DFT results

Crystal & Case & Functional & Remark & NQCC C_Q for ¹⁷O [MHz] & EFG asymmetry parameter η \\
\hline
amorphous mixed oxide of indium, gallium and zinc in the atomic proportions 2:3:1 & O atom (neighbours Ga at 1.86 Å (which has 5 O), Ga at 1.91 Å (5 O), Zn at 2.03 Å (4 O); 2.8 Å from the defect) at an O vacancy holding one H (charge +1; as H on metal; the missing O was bonded to 1 In, 1 Ga and 1 Zn; nearest metals In at 1.7 Å, Zn at 2.1 Å, Ga at 2.4 Å, In at 3.2 Å and In at 3.4 Å) & r²SCAN & such values missed their lab check; a learned potential made the glass; includes a lasting rearrangement of the glass & 6.67 & 0.32 \\